According to LAK on r2SCAN geometries, an O atom (bonded to 3 Ga; 2.37 Å from the defect) at interstitial H (charge -1; as H on metal; nearest metals Ga at 1.5 Å, Ga at 2.4 Å, Ga at 2.6 Å, Ga at 3.0 Å and Ga at 3.1 Å) in amorphous GaZnO_x (Ga/Zn = 5/1) (remark: such values missed their lab check; a learned potential made the glass; usually not the lowest form at this charge) has a C_Q(¹⁷O) of 5.76 MHz.
According to r2SCAN meta-GGA, an O atom (bonded to 3 In and 1 Zn; to 2 In and 1 Zn without the defect; 3.97 Å from the defect) at interstitial H (charge -1; as a hydroxyl; nearest metals In at 2.4 Å, Zn at 2.5 Å, Zn at 2.5 Å, In at 2.6 Å and Zn at 3.4 Å) in amorphous InZnO_x (In/Zn = 1/2) (remark: such values missed their lab check; a learned potential made the glass; it may ionize in a larger cell; metals trap two of the electrons, and in HSE06 such forms are almost never as stable as charge +1; the sign means little, as η is near 1) has a C_Q(¹⁷O) of -1.66 MHz and an EFG asymmetry parameter η of 0.98.
According to LAK on r2SCAN geometries, an O atom (bonded to 3 In and 1 Zn; 2.26 Å from the defect) at an O vacancy (charge +2; the missing O was bonded to 1 In, 1 Ga and 2 Zn; nearest metals Zn at 2.2 Å, Ga at 2.3 Å, Zn at 2.4 Å, In at 2.6 Å and Zn at 3.4 Å) in amorphous multicomponent oxide with In, Ga and Zn cations in a mole ratio of 2:1:3 (remark: such values missed their lab check; a learned potential made the glass) has a C_Q(¹⁷O) of 2.42 MHz.
At the LAK on r2SCAN geometries level, an O atom (bonded to 2 In and 2 Ga; to 1 In and 2 Ga without the defect; 3.46 Å from the defect) at an O vacancy (charge +2; the missing O was bonded to 2 In and 1 Ga; nearest metals In at 2.3 Å, Ga at 2.7 Å, In at 2.8 Å, Ga at 3.1 Å and Ga at 3.3 Å) in amorphous multicomponent oxide with In, Ga and Zn cations in a mole ratio of 1:4:1 (remark: such values missed their lab check; a learned potential made the glass) shows a C_Q(¹⁷O) of -3.31 MHz.
At the HSE06 on r2SCAN geometries level, an O atom (bonded to 1 In and 2 Ga at 1.86 to 2.17 Å) in amorphous InGaO_x (In/Ga = 1/5) (quenched structure 8, no defects) (remark: such values missed their lab check; a learned potential made the glass) shows a C_Q(¹⁷O) of 4.55 MHz.
At the HSE06 on r2SCAN geometries level, an O atom (bonded to 4 Zn; 3.69 Å from the defect) at interstitial H (charge +1; as a hydroxyl; nearest metals Ga at 2.5 Å, Zn at 2.6 Å, Zn at 2.9 Å, Zn at 2.9 Å and Zn at 3.0 Å) in amorphous GaZnO_x (Ga/Zn = 1/5) (remark: such values missed their lab check; a learned potential made the glass; the sign means little, as η is near 1) shows a C_Q(¹⁷O) of -2.14 MHz.
At the r2SCAN meta-GGA level, an O atom (bonded to 1 In and 3 Zn; 3.94 Å from the defect) at an O vacancy with one H 2.1 Å away (charge -1; as H on metal; the missing O was bonded to 1 Ga and 2 Zn; the metals nearest to the vacant site are Ga at 1.5 Å, Zn at 1.6 Å, Zn at 1.9 Å, Ga at 3.3 Å and Zn at 3.4 Å) in amorphous multicomponent oxide with In, Ga and Zn cations in a mole ratio of 1:1:4 (remark: such values missed their lab check; a learned potential made the glass; it may ionize in a larger cell; metals trap two of the electrons, and in HSE06 such forms are almost never as stable as charge +1; the sign means little, as η is near 1) shows a C_Q(¹⁷O) of 2.28 MHz and an EFG asymmetry parameter η of 1.
At the r2SCAN meta-GGA level, an O atom (bonded to 3 Ga; 3.90 Å from the defect) at an O vacancy (charge +2; the missing O was bonded to 3 Ga; nearest metals Ga at 2.7 Å, Ga at 2.7 Å, Ga at 3.3 Å, Zn at 3.3 Å and Ga at 3.3 Å) in amorphous GaZnO_x (Ga/Zn = 2/1) (remark: such values missed their lab check; a learned potential made the glass) shows a C_Q(¹⁷O) of 5.79 MHz and an EFG asymmetry parameter η of 0.36.
According to LAK on r2SCAN geometries, an O atom (bonded to 2 In and 1 Zn; 2.91 Å from the defect) at an O vacancy with one H 2.6 Å away (charge -1; as H on metal; the missing O was bonded to 3 In; the metals nearest to the vacant site are In at 1.5 Å, In at 2.0 Å, In at 2.3 Å, Ga at 3.1 Å and Zn at 3.2 Å) in amorphous multicomponent oxide with In, Ga and Zn cations in a mole ratio of 2:3:1 (remark: such values missed their lab check; a learned potential made the glass; metals trap two of the electrons, and in HSE06 such forms are almost never as stable as charge +1) has a C_Q(¹⁷O) of 4.78 MHz.
At the HSE06 on r2SCAN geometries level, an O atom (bonded to 2 In and 1 Ga; 3.98 Å from the defect) at interstitial H (charge +1; as a hydroxyl; nearest metals Zn at 2.3 Å, Ga at 2.4 Å, In at 2.6 Å, Ga at 3.0 Å and In at 3.0 Å) in amorphous In-Ga-Zn oxide (In:Ga:Zn = 3:2:1) (remark: such values missed their lab check; a learned potential made the glass) shows a C_Q(¹⁷O) of 5.62 MHz.
According to LAK on r2SCAN geometries, an O atom (bonded to 2 In and 2 Ga; to 1 In and 2 Ga without the defect; 2.27 Å from the defect) at an O vacancy with one H 3.2 Å away (charge -1; as H on metal; the missing O was bonded to 1 In and 2 Ga; the metals nearest to the vacant site are In at 1.7 Å, Ga at 1.7 Å, Ga at 2.2 Å, Ga at 2.6 Å and Ga at 3.5 Å) in amorphous InGaO_x (In/Ga = 1/1) (remark: such values missed their lab check; a learned potential made the glass; metals trap two of the electrons, and in HSE06 such forms are almost never as stable as charge +1; includes a lasting rearrangement of the glass) has a C_Q(¹⁷O) of -2.04 MHz.
According to LAK on r2SCAN geometries, an O atom (bonded to 3 In; 3.61 Å from the defect) at an O vacancy with one H 2.5 Å away (charge -1; as H on metal; the missing O was bonded to 3 In; the metals nearest to the vacant site are In at 1.7 Å, In at 2.0 Å, In at 2.5 Å, In at 3.3 Å and In at 4.0 Å) in am-In2O3 (remark: such values missed their lab check; a learned potential made the glass; it may ionize in a larger cell; metals trap two of the electrons, and in HSE06 such forms are almost never as stable as charge +1) has a C_Q(¹⁷O) of 3.15 MHz.
At the r2SCAN meta-GGA level, an O atom (bonded to 1 In and 2 Ga; 3.96 Å from the defect) at interstitial H (charge -1; as H on metal; nearest metals Ga at 1.7 Å, In at 1.9 Å, In at 2.4 Å, Ga at 2.9 Å and Ga at 3.4 Å) in amorphous InGaO_x (In/Ga = 1/2) (remark: such values missed their lab check; a learned potential made the glass; usually not the lowest form at this charge) shows a C_Q(¹⁷O) of 4.82 MHz and an EFG asymmetry parameter η of 0.36.
According to r2SCAN meta-GGA, an O atom (bonded to 1 In, 1 Ga and 2 Zn; 3.31 Å from the defect) at interstitial H (charge -1; as a hydroxyl; nearest metals Ga at 2.5 Å, In at 2.7 Å, In at 3.0 Å, Ga at 3.1 Å and Zn at 3.1 Å) in amorphous In-Ga-Zn oxide (In:Ga:Zn = 1:2:1) (remark: such values missed their lab check; a learned potential made the glass; it may ionize in a larger cell; metals trap two of the electrons, and in HSE06 such forms are almost never as stable as charge +1) has a C_Q(¹⁷O) of -0.87 MHz and an EFG asymmetry parameter η of 0.73.
According to r2SCAN meta-GGA, an O atom (bonded to 1 Ga and 2 Zn; 2.47 Å from the defect) at an O vacancy holding one H (charge -1; as H on metal; the missing O was bonded to 2 Ga and 2 Zn; nearest metals Ga at 1.1 Å, Ga at 1.7 Å, Zn at 2.3 Å, Zn at 2.4 Å and Zn at 3.5 Å) in amorphous GaZnO_x (Ga/Zn = 1/1) (remark: such values missed their lab check; a learned potential made the glass; metals trap two of the electrons) has a C_Q(¹⁷O) of 4.42 MHz and an EFG asymmetry parameter η of 0.57.
At the HSE06 on r2SCAN geometries level, an O atom (bonded to 4 In; 3.16 Å from the defect) at interstitial H (charge -1; as a hydroxyl; nearest metals Zn at 2.4 Å, Zn at 2.6 Å, In at 2.7 Å, In at 2.8 Å and In at 2.8 Å) in amorphous InZnO_x (In/Zn = 2/1) (remark: such values missed their lab check; a learned potential made the glass; it may ionize in a larger cell; metals trap two of the electrons, and in HSE06 such forms are almost never as stable as charge +1) shows a C_Q(¹⁷O) of -2.56 MHz.
According to HSE06 on r2SCAN geometries, an O atom (bonded to 4 In at 2.08 to 2.61 Å) in amorphous InZnO_x (In/Zn = 5/1) (quenched structure 4, no defects) (remark: such values missed their lab check; a learned potential made the glass) has a C_Q(¹⁷O) of 3.79 MHz.
According to r2SCAN meta-GGA, an O atom (bonded to 1 In, 1 Ga and 1 Zn; 2.98 Å from the defect) at an O vacancy holding one H (charge +1; as H on metal; the missing O was bonded to 1 Ga and 3 Zn; nearest metals Ga at 1.7 Å, Zn at 2.0 Å, Zn at 2.1 Å, Zn at 2.6 Å and Zn at 3.4 Å) in amorphous multicomponent oxide with In, Ga and Zn cations in a mole ratio of 1:3:6 (remark: such values missed their lab check; a learned potential made the glass) has a C_Q(¹⁷O) of 4.90 MHz and an EFG asymmetry parameter η of 0.33.
According to r2SCAN meta-GGA, an O atom (bonded to 4 In; 3.37 Å from the defect) at an O vacancy holding two H (charge +2; as one H on metal and a hydroxyl; the missing O was bonded to 2 In and 2 Ga; nearest metals Ga at 1.9 Å, In at 2.2 Å, In at 2.3 Å, Ga at 3.3 Å and Ga at 3.5 Å) in amorphous InGaO_x (In/Ga = 2/1) (remark: such values missed their lab check; a learned potential made the glass; the sign means little, as η is near 1) has a C_Q(¹⁷O) of 1.60 MHz and an EFG asymmetry parameter η of 0.93.
At the HSE06 on r2SCAN geometries level, an O atom (of a hydroxyl; neighbours Ga at 1.94 Å (which has 5 O), In at 2.31 Å (4 O), In at 2.52 Å (6 O); H at 0.992 Å; 0.99 Å from the defect) at interstitial H (charge -1; as a hydroxyl; nearest metals Ga at 2.5 Å, In at 2.7 Å, In at 2.9 Å, In at 2.9 Å and In at 2.9 Å) in amorphous multicomponent oxide with In, Ga and Zn cations in a mole ratio of 10:1:1 (remark: such values missed their lab check; a learned potential made the glass; metals trap two of the electrons, and in HSE06 such forms are almost never as stable as charge +1) shows a C_Q(¹⁷O) of -4.88 MHz and an EFG asymmetry parameter η of 0.68.
According to HSE06 on r2SCAN geometries, an O atom (bonded to 1 In, 2 Ga and 1 Zn; 3.23 Å from the defect) at an O vacancy holding one H (charge -1; as H on metal; the missing O was bonded to 2 Ga and 2 Zn; nearest metals Ga at 1.6 Å, Zn at 1.7 Å, Zn at 2.0 Å, Ga at 2.5 Å and Zn at 3.4 Å) in amorphous InGaZnO4 (cooled at 3 K/ps) (remark: such values missed their lab check; a learned potential made the glass; it may ionize in a larger cell; metals trap two of the electrons, and in HSE06 such forms are almost never as stable as charge +1) has a C_Q(¹⁷O) of -3.37 MHz.
According to LAK on r2SCAN geometries, an O atom (bonded to 4 Zn; 3.14 Å from the defect) at an O vacancy (charge +2; the missing O was bonded to 1 Ga and 3 Zn; nearest metals Ga at 2.1 Å, Zn at 2.4 Å, Zn at 2.4 Å, Zn at 2.6 Å and Zn at 3.3 Å) in amorphous Ga-Zn oxide (Ga:Zn = 1:2) (remark: such values missed their lab check; a learned potential made the glass; includes a lasting rearrangement of the glass; the sign means little, as η is near 1) has a C_Q(¹⁷O) of 1.53 MHz.
According to HSE06 on r2SCAN geometries, an O atom (bonded to 2 Ga; 3.52 Å from the defect) at an O vacancy (charge 0; the missing O was bonded to 3 Ga; nearest metals Ga at 2.1 Å, Ga at 2.1 Å, Ga at 2.3 Å, Ga at 3.0 Å and Ga at 3.2 Å) in am-Ga2O3 (remark: such values missed their lab check; a learned potential made the glass) has a C_Q(¹⁷O) of -6.21 MHz.
At the r2SCAN meta-GGA level, an O atom (bonded to 1 In and 3 Zn; 3.20 Å from the defect) at an O vacancy holding one H (charge +1; as H on metal; the missing O was bonded to 1 In and 2 Zn; nearest metals Zn at 1.8 Å, In at 2.1 Å, Zn at 2.4 Å, Zn at 3.4 Å and Zn at 3.5 Å) in amorphous InZnO_x (In/Zn = 1/1) (remark: such values missed their lab check; a learned potential made the glass; the structure isn't a minimum in HSE06) shows a C_Q(¹⁷O) of 2.60 MHz and an EFG asymmetry parameter η of 0.33.
At the r2SCAN meta-GGA level, an O atom (bonded to 2 In and 2 Zn; 3.05 Å from the defect) at interstitial H (charge +1; as a hydroxyl; nearest metals In at 2.4 Å, Zn at 2.5 Å, Zn at 2.6 Å, In at 2.6 Å and In at 2.6 Å) in amorphous multicomponent oxide with In, Ga and Zn cations in a mole ratio of 3:1:1 (remark: such values missed their lab check; a learned potential made the glass; the sign means little, as η is near 1) shows a C_Q(¹⁷O) of -2.22 MHz and an EFG asymmetry parameter η of 0.99.